With r2SCAN, we obtain for Hf₂SnTiO₈ (space group Cmm2) a wavenumber of the lowest-lying optical phonon at the Brillouin zone centre (negative if imaginary) of 91.77 1/cm, a ⟨ε_∞⟩ of 4.813 and an isotropically averaged refractive index n(λ → ∞) of 2.194.